{"compound": "Mo4RuRh7Co4", "space_group": "Fmm2", "method": "r²SCAN", "remark": "doubtful: it includes the strain energy of another functional's geometry", "energy of mixing from MoRu2Co and MoRh2Co in the Pmm2 structure [meV/atom]": 28.14}